Simulation summary

| Formula | Symmetry | System | Theory | Remark | Q (V_Zr mechanism, equilibrium, Zr-rich, from the most stable site) [eV] | Activation energy for Zr-vacancy-mediated diffusion at equilibrium under C-rich conditions, referenced to the most stable site [eV] |
|---|---|---|---|---|---|---|
| ZrC | Fm-3m | dissolved Zn, rich limits set by the pure elements or spontaneous vacancies, ignoring other compounds | DFT (r2SCAN) | this method missed its lab check; this route is in doubt | 12.11 | 8.67 |